{"compound": "model 3 of the SiO₂/Si(001) interface", "system": "Si atom (bonded to 1 O at 1.59 Å and 2 Si at 2.30 to 2.32 Å; 0.0 Å from the defect's centre; 1.0 Å into the Si from the interface) at a Si dangling bond (backed by two Si and one O) (charge +1; 1.0 Å into the Si from the interface) in a stack", "method": "HSE06", "remark": "one small model of the interface", "intrinsic-atomic-orbital (IAO) charge of Si (ground state) [e]": 0.89}
{"compound": "SiO₂/Si₀.₇₅Ge₀.₂₅(110) stack with the Si₀.₇₅Ge₀.₂₅ coherently strained to silicon", "system": "Si atom (bonded to 3 O at 1.61 to 1.64 Å and 1 Si at 2.38 Å; 1.1 Å from the defect's centre; 4.1 Å into the amorphous SiO2 from the interface) at an O vacancy (charge 0; 4.7 Å into the amorphous SiO2 from the interface) in a stack", "method": "HSE06", "remark": "one small model of the interface", "intrinsic-atomic-orbital (IAO) charge of Si (ground state) [e]": 1.40}
{"compound": "HfO₂/SiO₂/Si(001) stack with Al doping in the dielectric", "system": "Si atom (bonded to 1 O at 1.65 Å and 2 Si at 2.34 Å; 0.0 Å from the defect's centre; 0.5 Å into the Si from the Si/SiO2 interface at the channel's lower face) at a Si dangling bond (backed by two Si and one O) (charge 0; spin moment 1 μB; 0.5 Å into the Si from the Si/SiO2 interface at the channel's lower face) in a stack", "method": "HSE06", "remark": "one small model of the interface", "intrinsic-atomic-orbital (IAO) charge of Si (ground state) [e]": 0.53}
{"compound": "nitrided SiO₂ on the (112̄0) face of 4H-SiC", "system": "Si atom (bonded to 1 O at 1.64 Å, 2 N at 1.76 Å and 1 C at 1.87 Å; 0.8 Å into the 4H-SiC from the interface) in a stack", "method": "HSE06", "remark": "one small model of the interface", "intrinsic-atomic-orbital (IAO) charge of Si (ground state) [e]": 1.47}